Computed values

HSE06 run on rutile O2Ti, aluminum–gallium complex (Al_Ti–Ga_Ti), charge -1, spin 1/2, about C1 symmetry, nucleus: Ti with 6 O at 1.89 to 2.00 Å, 4.45 Å from the atom with the most spin (remark: this charge is never the stable one) finished: isotropic ⁴⁷Ti hyperfine coupling a = -0.53 MHz, axial ⁴⁷Ti hyperfine coupling b (A∥ = a + 2b) = -0.16 MHz, quadrupole coupling eQVzz/h of ⁴⁷Ti = -20.3 MHz, field-gradient asymmetry η = 0.34, net spin on the atom (in its Voronoi cell) = 0.001 electrons